Computed values

compound & symmetry & method & lowest volume plasmon energy E$_p$ [eV] & hyperbolic window width [eV] \\
\hline
Sr2AuZn3Sn4 & P-4m2 & DFT-r2SCAN & 12.09 & 0.24 \\